| Compound | Space group | System | Method | Remark | Result |
|---|---|---|---|---|---|
| HfC | #225 | W in solid solution, rich limits from the elemental reference phases or the onset of spontaneous vacancy formation, neglecting secondary compound phases | r²SCAN | this method missed its lab check; this route is in doubt | equilibrium Ea for Hf-vacancy-assisted diffusion from the ground-state site, Hf-rich 13.69 eV; Q (V_Hf mechanism, equilibrium, C-rich, from the most stable site) 12.25 eV |
| HfB₂ | #191 | Zn in solid solution, rich limits from the elemental reference phases or the onset of spontaneous vacancy formation, neglecting secondary compound phases | r²SCAN | this method missed its lab check; may not be converged with the cell's size; this route is in doubt | equilibrium Ea for Hf-vacancy-assisted diffusion from the ground-state site, Hf-rich 12.91 eV; Q (V_Hf mechanism, equilibrium, B-rich, from the most stable site) 6.51 eV |
| HfN | Fm-3m | dissolved Sn, rich limits set by the pure elements or spontaneous vacancies, ignoring other compounds | r²SCAN | this method missed its lab check | equilibrium Ea for Hf-vacancy-assisted diffusion from the ground-state site, Hf-rich 4.50 eV; Q (V_N mechanism, equilibrium, Hf-rich, from the most stable site) 4.18 eV; Q (V_Hf mechanism, equilibrium, N-rich, from the most stable site) 3.61 eV; equilibrium Ea for N-vacancy-assisted diffusion from the ground-state site, N-rich 6.84 eV |